* 4H-SiC in P63mc, V on C's site, 4H polytype, quasi-cubic (k) C site, neutral, 3 unpaired electrons, V relaxed off the site, like an interstitial beside a vacancy, averaged over directions: r2SCAN + T-matrix and Boltzmann transport (remark: this method missed its lab check; leaves out scattering by the defect's spin or reorientation; rough, as it's largely extrapolated to long waves) κ_lat(300 K) at a defect concentration of 1×10²¹ cm⁻³ 69.9 W/m·K
* alpha-Al2O3 in R-3c, As on Al's site, charge +2, no free-carrier scattering, 1e20 defects/cm³, averaged over directions: r2SCAN + T-matrix and Boltzmann transport (remark: this method missed its lab check on dopants that give free carriers) lattice thermal conductivity κ_L at 300 K in the mass-only approximation for defect scattering 33.8 W/m·K